r²SCAN+rVV10 gives HgGeF5 (space group P-1) an electron mass (at 13° from [1−11]) of 0.57 m_e, an electron mass (at 13° from [110]) of 1.4 m_e and an electron mass (at 18° from [10−1]) of 2.1 m_e.
DFT (r2SCAN) predicts that Y3AsO6 (space group Cmc21, #36) has an electron mass (along a) of 1.8 m_e, an electron mass (along b) of 2.4 m_e and an electron mass (along c) of 4.7 m_e.
r²SCAN+rVV10 gives GaRhF6 (space group C2/m) an electron mass (along [10−1]) of 2.0 m_e, an electron mass (along [101]) of 2.8 m_e and an electron mass (along b) of 28 m_e.
r²SCAN+rVV10 predicts that Al2SiTe (space group I-42d, #122) has an electron mass (in the ab plane) of 0.34 m_e and an electron mass (along c) of 0.66 m_e.
r²SCAN+rVV10 predicts that RbK2GaI4 (space group P2/m, #10) has an electron mass (along b) of 0.33 m_e, an electron mass (at 9° from the normal to the bc plane) of 0.88 m_e and an electron mass (at 9° from c) of 1.9 m_e.
r²SCAN+rVV10 gives RbMnScSe3 (space group Cmcm) an electron mass (along c) of 0.79 m_e and an electron mass (along a) of 1.6 m_e.
r²SCAN+rVV10 predicts that C17H10F4N2 (space group P-1, #2) has an electron mass (at 20° from [011]) of 6.5 m_e, an electron mass (at 4° from [1−11]) of 8.0 m_e and an electron mass (at 25° from [10−1]) of 30 m_e.
r²SCAN+U gives double perovskite Nd2CoMnO6 an electron mass (at 2° from the normal to the ab plane) of 1.4 m_e, an electron mass (along b) of 1.6 m_e and an electron mass (at 2° from a) of 2.3 m_e.
r²SCAN+U gives Rb3CaNi2F9 (space group P-3m1, #164) an electron mass (in the ab plane) of 17 m_e.
r²SCAN+U gives RaEuCuFeO5 (space group P4mm, #99) an electron mass (in the ab plane) of 9.3 m_e.
r²SCAN+rVV10 gives RbNdSe4 (space group P4/nbm) an electron mass (in the ab plane) of 0.35 m_e and an electron mass (along c) of 3.0 m_e.
r²SCAN+rVV10 gives NaTlNpBr6 (space group P-31c, #163) an electron mass (in the ab plane) of 15 m_e and an electron mass (along c) of 24 m_e.
r²SCAN+rVV10 predicts that Rb2MnNp3S8 (space group R3m, #160) has an electron mass (in the ab plane) of 30 m_e.
r²SCAN+rVV10 gives Sr3AlSb3 (space group Cmce) an electron mass (along c) of 0.43 m_e, an electron mass (along b) of 0.46 m_e and an electron mass (along a) of 0.63 m_e.
r²SCAN+rVV10 gives Fr2NaSb (space group P63/mmc, #194) an electron mass (in the ab plane) of 0.13 m_e and an electron mass (along c) of 0.17 m_e.
r²SCAN+U predicts that trirutile V2WO6 has an electron mass (in the ab plane) of 1.9 m_e and an electron mass (along c) of 4.2 m_e.
DFT (r2SCAN) predicts that Sm3NiGaS7 (space group P63, #173) has an electron mass (in the ab plane) of 6.0 m_e and an electron mass (along c) of 4.0 m_e.
r²SCAN+rVV10 gives Cs3Pb2PaS6 (space group C2/m, #12) an electron mass (at 8° from a) of 15 m_e, an electron mass (along b) of 23 m_e and an electron mass (at 8° from the normal to the ab plane) of 32 m_e.
DFT (r2SCAN) gives SrSbTeO6 (space group P-31c, #163) an electron mass (in the ab plane) of 0.88 m_e and an electron mass (along c) of 5.2 m_e.
DFT (r2SCAN) predicts that gamma-Y2Si2O7 has an electron mass (at 18° from a) of 0.53 m_e, an electron mass (along b) of 0.57 m_e and an electron mass (at 18° from the normal to the ab plane) of 0.58 m_e.
r²SCAN+rVV10 gives C28H24N6 (space group P-1, #2) an electron mass (at 11° from b) of 1.7 m_e, an electron mass (at 24° from [1−11]) of 8.4 m_e and an electron mass (at 9° from the normal to the bc plane) of 10 m_e.
DFT (r2SCAN) gives Na3Y2RhO6 (space group C2/m, #12) an electron mass (along [101]) of 1.4 m_e, an electron mass (along b) of 3.3 m_e and an electron mass (at 2° from [10−1]) of 6.3 m_e.
DFT (r2SCAN) gives La2TiPdAs2O2 (space group P-4m2) an electron mass (in the ab plane) of 2.5 m_e and an electron mass (along c) of 42 m_e.
r²SCAN+rVV10 predicts that C26H26N2O3S (space group P1, #1) has an electron mass (at 2° from a) of 5.0 m_e and an electron mass (at 10° from the normal to the ac plane) of 23 m_e.
r²SCAN+rVV10 predicts that WMoSe4 (space group Cmm2, #35) has an electron mass (along b) of 0.63 m_e, an electron mass (along a) of 0.72 m_e and an electron mass (along c) of 0.95 m_e.
DFT (r2SCAN) predicts that SrGeO4H2 (space group I-42d, #122) has an electron mass (in the ab plane) of 0.43 m_e and an electron mass (along c) of 0.46 m_e.
r²SCAN+rVV10 predicts that Sr4SiP4 (space group P42/nmc, #137) has an electron mass (in the ab plane) of 0.51 m_e and an electron mass (along c) of 2.0 m_e.
r²SCAN+rVV10 gives W2MoSe2S4 (space group P3m1, #156) an electron mass (in the ab plane) of 0.31 m_e and an electron mass (along c) of 15 m_e.
DFT (r2SCAN) gives UCm2N4 (space group Pbam, #55) an electron mass (along a) of 2.6 m_e, an electron mass (along c) of 2.8 m_e and an electron mass (along b) of 19 m_e.
r²SCAN+U predicts that orthorhombic GdMnO3 has an electron mass (along b) of 0.60 m_e, an electron mass (along a) of 3.8 m_e and an electron mass (along c) of 6.1 m_e.
DFT (r2SCAN) predicts that MnPd2O6 (space group Pnnm, #58) has an electron mass (along a) of 0.51 m_e, an electron mass (along b) of 0.67 m_e and an electron mass (along c) of 1.4 m_e.
DFT (r2SCAN) gives NaBa4CuO4(CO3)2 (space group I-42m, #121) an electron mass (in the ab plane) of 0.94 m_e.